DFT results

R3m GeTe (11-20) deposited on P3121 Se (10-10)
functional: r2SCAN+rVV10
work of separation: 0.289 J/m²
shortest distance across: 3.07 Å
interface dipole: -0.0316 eV

I4/mmm NbGa3 (001) deposited on P6/mmm LaGa2 (10-12)
functional: r2SCAN+rVV10
work of separation: 2.02 J/m²
shortest distance across: 2.54 Å
contact potential: 0.279 eV

Fm-3m Pd (111) deposited on Pca21 ZrO2 (110)
functional: r2SCAN+rVV10
remark: this method failed a lab check: work of separation
work of separation: 1.70 J/m²

P21/m HfTe3 (001) deposited on F-43m AlAs (100), fit 2
functional: r2SCAN+rVV10
remark: this method failed a lab check: work of separation
work of separation: 0.505 J/m²